Q: What does HSE06-D3(BJ) give for the band of the antisymmetric Si-O stretch of O bonded to two Si (one mode per cell) at the reacting site before the step O-SiMe3* + SiCl4 → O-SiCl3* + SiMe3Cl (earlier: SiMe3(NMe2) binds at O-H and loses NMe2 as HNMe2) on α-cristobalite SiO2(101) with 4.9 single silanols per nm² (1.6 nm² cell)?
A: The ⟨d⟩ of the stretching bonds is 1.620 Å.